First-principles data

Q: What does r2SCAN meta-GGA give for monoclinic (P21/c) ZrO2 with Mg on 6.25% of the cation sites and compensating vacancies on 3.12% of the O sites (clamped to the polar phase's (001) plane at +2% biaxial strain, in its own lowest orientation, one quasi-random Zr30Mg2O62 cell) (remark: not checked against measurements)?
A: The mean static dielectric constant at fixed strain is 19.3, the out-of-plane static dielectric constant at constant strain, long and twofold axes lying in the film plane is 20.9, the direction-averaged optical permittivity is 4.69, the smallest principal component of the clamped static dielectric tensor is 16.8, the ε2^S (static, ε1^S ≤ ε2^S ≤ ε3^S, principal values) is 20.0 and the maximum principal static dielectric constant, strain-clamped is 21.0.